compound & space group & functional & result \\
\hline
Na3AlO3 & P21/c & r2SCAN shifted to the HSE06 gap & long-wavelength refractive index 1.56; high-frequency relative permittivity 2.44; refractive index at 589 nm 1.58; optical birefringence (λ → ∞) 0.010; birefringence value (Δn) at λ = 589 nm 0.012; Abbe number (ν_d) 38 \\
ordered Cs0.625Rb0.375Cl & R-3m, No. 166 & r2SCAN+rVV10 & Rb–Cl nearest-neighbor distance 3.32 angstrom; Cs–Cl nearest-neighbor distance 3.39 angstrom \\
BaSrPd2Zn2 & P-3m1, No. 164 & r2SCAN & cell volume per atom 25.2 A^3/atom \\
La3Ni8Zn & R3m, No. 160 & r2SCAN & imaginary part of the interband dielectric function at 3 eV 17; imaginary part of the interband dielectric function at 5 eV 10 \\